[r²SCAN] Nb5N6 (P6_3/mcm), dilute Au dopant: solution energy of Au = 4.00 eV, gold solution energy E_sol at saturation = 4.00 eV, volume change per Au solute atom = 8.9 Å3
[r²SCAN] RhGa3 (P4_2/mnm), (101) face: E_surf = 1.03 J/m^2
[r2SCAN+D4] AuGeTe (Pbcn): E_exfol = 22.0 meV Å⁻², exfoliation energy E_exf (dispersion term omitted) = 8.41 meV Å⁻²
[r²SCAN] MgPd2In3 (Fd-3m), (111) face: E_surf = 0.68 J/m^2
[r²SCAN] wurtzite BeO: magnetic moment = 0.00 μB per atom
[a hydrogen-like model (on r2SCAN's band mass)] YAl2N3 (Cmc2_1), interstitial Na atom (Na_{i}) (remark: a hydrogen-like estimate): donor energy level below the bottom of the conduction band = 0.05 eV, ionization energy of the deepest defect level, measured from the nearer band edge = 0.05 eV
[r²SCAN] Mo5Be2B4 (Cmmm), (010) surface: energy of adsorption of H2O (r²SCAN meta-GGA) = -0.88 eV
[r²SCAN] LaPd2Ga2 (P4/nmm), neutral vacancy on the Pd sublattice (V_{Pd}): total magnetic moment difference (cell with one vacancy minus perfect cell) = 0.00 μB
[r²SCAN] Mo4Ni2N (Fd-3m): E_form = -0.21 eV/atom
[r2SCAN+U] Ba2AlCr2F11 (P3_2): D_calc = 4.55 g/cm³, energy relative to competing phases = 31 meV per atom
[r²SCAN] NaCuTiS3 (Pnma), (101) face: E_surf = 0.44 J/m^2
[r2SCAN (on a learned potential's structures, which DFT didn't relax again where its forces were small, with any size correction from that potential's own relaxations)] ZrSnO4 (P2/c), ion: Cu, by: interstitial, directions: 1: copper interstitial migration energy along the most favorable pathway = 0.326 eV
[the study of a defect (r2SCAN+rVV10, against HSE06's band edges, with one trapped carrier's self-interaction removed)] Mg4TeSe2S (P-4m2), substitutional As impurity at the Se site (As_{Se}): mid-gap defect formation energy in the most favourable chemical-potential limit = 0.78 eV
[HSE06 without dispersion (on r2SCAN+rVV10's structures)] Ge3Sb2O9 (P6_3/m), scheme: MBD-FI, parts: layers: HSE06 exfoliation energy without dispersion correction = 15.1 meV Å⁻²
[r²SCAN] ErPdTl (P-62m), (11-21) surface: E_surf = 1.05 J/m^2
[r²SCAN] Sc5Si4 (Pnma): modulus of rigidity (G) = 58 GPa, elastic modulus = 143 GPa
[the study of a defect (r2SCAN, along one configuration coordinate)] MgB9N (R-3m), substitutional Cu impurity at the Mg site (Cu_{Mg}): full width at half maximum of the defect emission at 300 K = 0.35 eV, HR factor of the defect = 5.4
[a fit to the RPA's screening (on r2SCAN's bands)] ilmenite-type NaBiO3: inverse screening length μ = 1.29 Å⁻¹
[r²SCAN] Dy3InN (Pm-3m), (100) face: E_surf = 1.22 J/m^2
[r2SCAN+rVV10] ScZn2Ge (P4/mmm): D_calc = 6.39 g/cm³, energy relative to competing phases = 34 meV per atom, E_coh per atom = 3.36 eV/atom, density of states at the Fermi energy = 0.26 per eV per atom
[r²SCAN] Mn3Co4Ge (R-3m): average vacancy-set energy = 1.41 eV
[evGW0 from r2SCAN] LaYO2(O2) (Cm): evGW0 direct band gap = 6.76 eV
[HSE] PtSnS (P2_13): calculated minimum vertical gap between the valence and conduction bands = 1.48 eV, calculated Eg^SOC = 1.13 eV
[r2SCAN+rVV10] Hg2NpO4 (P2_1/c): calculated E_gap = 1.64 eV
[r²SCAN] GdCu4Au (F-43m), (311) face: E_surf = 1.50 J/m^2
[HSE] AlGeSe3 (P-31m): calculated E_gap = 2.08 eV
[HSE] LaPN2 (C2/c): calculated E_gap = 1.82 eV
[r2SCAN+rVV10] Ge2Te3 (R-3m), (0001) face: electron work function = 5.00 eV
[r²SCAN] TiOF (P4/mmm) (remark: the magnetic order is undecided): site magnetic moment (max.) = 0.22 μB, saturation magnetization = 0.00 T, Fermi-level spin polarization magnitude = 0.00 %, energy of the lowest non-ferromagnetic order relative to the ferromagnetic state = -2 meV per magnetic atom
[r²SCAN] La4PdSi3 (Pmm2): E_form = -0.78 eV/atom
[r2SCAN+D4] AlSb24As7S48 (Cm): modulus of rigidity (G) = 14 GPa, elastic modulus = 35 GPa
[r²SCAN] La2PuO6 (Immm): E_form = -3.31 eV/atom